SnCoMn2 (#44) was studied in r²SCAN+DMFT at 600 K with a fixed double counting, paramagnetic, from the conductivity under 0.5 eV, where its plasma energy ħω_p from σ_1(ω) below 0.5 eV in dynamical mean-field theory equals 3.45 eV.